According to r²SCAN, Li6BiP [#166] has a DOS effective mass md* of the conduction band of 0.85 mₑ, an effective density of states at the conduction band edge at 300 K of 2e+19 cm⁻³, an energy separation between the two lowest conduction bands of 1.52 eV, a mh* of 0.33 mₑ, a DOS effective mass m*_DOS (holes) of 0.97 mₑ and a hole effective density of states (Nv) at 300 K of 2.4e+19 cm⁻³.